{"compound": "Ta2CuSi", "space_group": "Amm2", "method": "DFT (r2SCAN)", "formation energy per atom [eV per atom]": -0.4}
{"compound": "SrTh(CN2)3", "space_group": "No. 146", "method": "DFT (r2SCAN)", "formation energy per atom [eV per atom]": -0.8}